{"compound": "NaO2", "space_group": "P21/c, monoclinic", "method": "DFT-PBE", "heat of formation [eV/atom]": -0.77, "expt.": "NaO2 (Fm-3m): formation enthalpy = -260.2 kJ/mol (298 K)"}
{"compound": "La2NiCoO6", "space_group": "R-3, rhombohedral", "method": "DFT-HSE06", "computed band gap [eV]": 1.74}
{"compound": "PrInN2", "space_group": "Pna21, orthorhombic", "system": "temperature: 1200", "method": "PET-OMat corrected by PBEsol", "mean CLTE, 300 K to 1200 K (MD, DFT-corrected potential) [×10⁻⁶ K⁻¹]": 6.9, "thermal expansion anisotropy (max − min over the cell axes) from 300 K to 1200 K in MD with a DFT-corrected potential [×10⁻⁶ K⁻¹]": 7.2, "magnitude of the mean CLTE, 300 K to 1200 K [×10⁻⁶ K⁻¹]": 6.9}
{"compound": "MnCl2", "space_group": "C2/m, monoclinic", "method": "DFT-PBE", "computed minimum direct band gap [eV]": 1.98}
{"compound": "Rb3CrMn2P3", "space_group": "Cmme, orthorhombic", "method": "r²SCAN+rVV10", "ρ [g cm⁻³]": 3.93, "crystal binding energy relative to isolated atoms [eV/atom]": 3.21, "DOS at EF [per eV per atom]": 0.12}
{"compound": "Ba2TiReO6", "space_group": "R-3m, rhombohedral", "method": "DFT-r2SCAN", "magnetic moment [μ_B/atom]": 0.00}
{"compound": "Cs5Te3", "space_group": "I4/m", "method": "DFT-HSE06", "computed band gap [eV]": 1.23}
{"compound": "NaLi2GaP2", "space_group": "I-42d, tetragonal", "method": "HSEsol", "computed minimum direct band gap [eV]": 2.15, "ρ [g cm⁻³]": 2.62, "signed distance to the hull of all other phases (positive above) [meV per atom]": 78}
{"compound": "Hf2IrGe", "space_group": "Cm, monoclinic", "method": "DFT-r2SCAN", "ρ [g cm⁻³]": 14.06, "crystal binding energy relative to isolated atoms [eV/atom]": 6.83, "DOS at EF [per eV per atom]": 0.477}
{"compound": "Sc2In", "space_group": "P63/mmc", "method": "DFT-r2SCAN", "largest atom-resolved magnetic moment [μB]": 0.42, "magnetisation μ0M [T]": 0.16, "abs(P(EF)) [%]": 81}
{"compound": "Ta3W2Al3", "space_group": "P63/mcm, hexagonal", "method": "DFT-PBE", "magnetic moment [μ_B/atom]": 0.00}
{"compound": "Hf2SbS5Br", "space_group": "Pc, monoclinic", "method": "DFT-PBE", "V/N [Å³ per atom]": 36.3}
{"compound": "Ba3LaTa3O12", "space_group": "R3m, rhombohedral", "method": "DFT-r2SCAN", "magnetic moment [μ_B/atom]": 0.00}
{"compound": "RbCuO", "space_group": "I4/mmm, tetragonal", "method": "DFT-r2SCAN", "ρ [g cm⁻³]": 4.19, "signed distance to the hull of all other phases (positive above) [meV per atom]": -56, "crystal binding energy relative to isolated atoms [eV/atom]": 3.55}
{"compound": "Mg3B5C", "space_group": "P-62m, hexagonal", "method": "DFT-PBE", "G-modulus [GPa]": 137, "Young modulus [GPa]": 319}
{"compound": "ScPtAl", "space_group": "P-6m2, hexagonal", "method": "DFT-r2SCAN", "heat of formation [eV/atom]": -1.04}